ordered Mg0.6Zn0.4Se [I-4m2], +3% [110] uniaxial strain / HSE06 / calculated band gap 2.91 eV
Al2InP3 [P3m1] / PBEsol / volume 22.0 Å³ per atom
1T-Li2NiO2 / r2SCAN (remark: without LO-TO splitting) / highest zone-center phonon frequency 592 cm⁻¹
ordered Ge0.7Sn0.3 [Imm2] / AM05+SOC (remark: doubtful: it includes the strain energy of another functional's geometry) / formation energy 0.04 eV per atom